Computed values

Task: estimate the HSE06 with spin-orbit coupling where it matters, at 300 K result for tetragonal ordered Cd₀.₅Zn₀.₅Te (P4̄m2, No. 115).
Answer: density-of-states mass of the holes in HSE06 0.39 mₑ

Task: estimate the the study of a defect (r2SCAN, against HSE06's band edges, with one trapped carrier's self-interaction removed) result for Na in an interstitial position (Naᵢ) in rhombohedral MgZrO₃ (magnesium zirconate) (R3̄, No. 148).
Answer: defect's formation energy in mid-gap, under the growth that favours it -0.04 eV and mid-gap cost of interstitial Na from its element -0.14 eV

Q: What does the study of a defect (r2SCAN, against HSE06's band edges) give for Cl in an interstitial position (Clᵢ) in chalcopyrite BeSnP₂?
A: The defect's formation energy in mid-gap, under the growth that favours it is 3.68 eV and the interstitial's formation energy in mid-gap, from its element is 1.69 eV.

Task: estimate the derived from a search for surface states (r2SCAN) result for orthorhombic Y₂Se₃ (yttrium(III) selenide) (Fddd, No. 70) (remark: may differ on a face or cut of like energy).
Answer: share of the crystal's semilocal gap that the face keeps 91 %

Task: estimate the r2SCAN+rVV10 result for monoclinic KCu₃Te₂ (C2/m, No. 12).
Answer: formation energy -0.39 eV/atom

Q: What does r2SCAN meta-GGA give for the (031) surface of TiNbOs (Cmcm)?
A: The work function is 3.76 eV.

Task: estimate the r2SCAN+U result for orthorhombic Sr₃Fe₂O₅(001) (Immm, No. 71).
Answer: ionization energy 2.77 eV

Task: estimate the r2SCAN+rVV10 result for melilite-type Ba₂CdGe₂O₇.
Answer: density-of-states mass of the electrons 0.40 mₑ, density-of-states mass of the holes 3.87 mₑ, electrons' least distance to the next band, among the states near their edge 2.00 eV, electron mass in the lightest direction 0.38 mₑ, electron mass in the heaviest direction 0.45 mₑ and distance from the electrons' edge to the other spin's 0.00 eV

Q: What does r2SCAN+rVV10 give for orthorhombic ZnAl₄S₇ (Pmn2₁, No. 31)?
A: The density is 2.29 g/cm³, the energy above competing phases is 102 meV/atom and the cohesive energy is 4.32 eV/atom.

Task: estimate the r2SCAN meta-GGA result for orthorhombic NbNiB (Cmcm, No. 63).
Answer: density 8.11 g/cm³, energy above competing phases 27 meV/atom, cohesive energy 6.35 eV/atom and states at Fermi level 0.41 per eV per atom

Q: What does G0W0 from r2SCAN give for monoclinic SrBe(PO₄)F (P2₁/c, No. 14)?
A: The theoretical band gap by G0W0 is 9.73 eV.

Task: estimate the r2SCANh result for monoclinic Zn₁₂W₁₁SeO₄₈ (C2, No. 5).
Answer: formation energy -2.02 eV/atom